{"compound": "Si(100)-(2×1) surface with one NH₂ and one H per dimer (all NH₂ on the same side of the dimer row)", "system": "etch step (*Si)2(*SiH)Si(NH2) + HF(g) → (*Si)2(*SiH)SiF + NH3(g) (HF replacing NH2), 1.18 nm² surface cell", "method": "rev-vdW-DF2//r²SCAN+rVV10", "remark": "not checked against measurements", "E_ads = E(surface + reactant) − E(surface) − E(reactant) [eV]": -0.77, "energy of the separated products relative to the separated reactants [eV]": -0.79, "reaction energy from separated reactants to adsorbed products [eV]": -1.12, "energy required to desorb the volatile reaction product [eV]": 0.33}
{"compound": "α-cristobalite SiO2(101) with 4.9 single silanols per nm²", "system": "etch step (*O)SiF3 + SF4(g) → *OSF3 + SiF4(g) (SF4 breaking the last Si-O back bond; once the site has reacted with 2 HF), 1.63 nm² cell", "method": "HSE06-D3(BJ)//r²SCAN+rVV10", "remark": "not checked against measurements", "E_ads = E(surface + reactant) − E(surface) − E(reactant) [eV]": -0.48, "energy of the separated products relative to the separated reactants [eV]": 0.20, "ΔE on going from isolated reactants to isolated products at the preferred site among those tested [eV]": -0.23, "reaction energy from separated reactants to adsorbed products [eV]": -0.03}